Computed values

At the r2SCAN meta-GGA level, monoclinic Ir2Ru4Pt3Cu3O24 [P2, No. 3] shows a volume per atom of 10 Å3/atom.